Calculated properties

At the r2SCAN level, the point defect Sc_C in 3C-silicon carbide in F-43m, no. 216 shows a closest scandium–carbon distance, charge state +1 of 2.15 Å and a Sc off-site displacement, q = +1 of 1.33 Å.